Calculated properties

formula; case; functional; remark; shortest bond length Cl-Ir (to the surface) [Å]; longest bond length Cl-Ir (to the surface) [Å]; height above the adsorbate-free surface's top heavy atom [Å]
uncovered (111) face of iridium; Cl atom (bonded to 3 Ir of the surface) of the adsorbed product of the step HfCl4 → HfCl3* + Cl*, coverage 0.98 per nm²; r²SCAN+rVV10; the product may have lower forms; 2.45; 2.51; 1.9